Computed values

Formula  Space group  System  Theory  Distance between Ge and its nearest neighbor O in the +2 charge state [angstrom]  Ge off-site displacement, q = +2 [angstrom]  Distance between Ge and its nearest neighbor O in the +1 charge state [angstrom]  Ge off-site displacement, q = +1 [angstrom]  Distance between Ge and its nearest neighbor O in the 0 charge state [angstrom]  Ge off-site displacement, q = 0 [angstrom]
anatase TiO2  I41/amd  Ge on Ti's site  DD-RSH-CAM  1.79  0.27  1.83  0.14  1.88  0.01